First-principles data

| compound | symmetry | method | average atomic basin volume of nickel from Bader analysis [Å^3] | average atomic basin volume of tantalum from Bader analysis [Å^3] | average atomic basin volume of tellurium from Bader analysis [Å^3] |
|---|---|---|---|---|---|
| TaNiTe2 | P21/c | r2SCAN+rVV10 | 12.4 | 14.9 | 31.7 |